Simulation summary

cubic silicon in Fd-3m, interstitial Cl in the core of the full 60° dislocation, Burgers vector 1/2⟨110⟩, line along ⟨110⟩, glide plane (111), core structure: glide set, with a 5/7 ring and its core atoms paired along the line, one defect per 15.4 Å of line | DFT (r2SCAN) | distance from Cl to its nearest atom (in the bulk, charge +1): 2.14 Å | Löwdin charge of Cl (in the bulk, charge +1): 0.00 e